DFT results

- α-GaN, N-site vacancy (VN), charge +2, spin 1/2, about C3v symmetry, nucleus: Ga with 3 N at 1.89 to 1.90 Å, with the most spin, mean of 3 alike: DD-PBE0 on HSE06 geometries (remark: this charge is never the stable one) C_Q(⁶⁹Ga) 83.4 MHz, spin density integrated over the atom's Voronoi cell 0.160 electrons